Calculated properties

crystal & space group & method & result \\
\hline
C10H16N6NiO6 & P21/c & r²SCAN+rVV10 & site moments (Ni) 1.60 μB \\
AgCu2SbTe4 & I-42m & HSE06 & theoretical band gap 0.00 eV \\